Calculated properties

In2GaAlN4 (P3m1), (11-20) surface, 5.1 Å film; PET-OMat-S (machine-learned potential); E_surf 1.39 J/m2
Ga₃As₂Sb (010) (Imm2, #44), 18.5 Å thick layer; revPBE; E_surf 0.48 J/m2